First-principles data

- Ru_4/α-cristobalite SiO$_2$(101), Cl coverage 4.9 per nm², energetically best arrangement flat on the substrate: r2SCAN+rVV10 (remark: the flat form may be barely stable, or a saddle; the flat form isn't level) r$_{min}$(Ru-Ru) within the cluster 2.22 Å, min. distance to a surface chlorine atom 2.47 Å, net Bader charge of the cluster 0.07 e, sum of the Hirshfeld spin moments of the cluster atoms 0.0 μ_B, cluster/support interaction energy with the isolated cluster kept at its adsorbed geometry (positive for attraction) 1.21 eV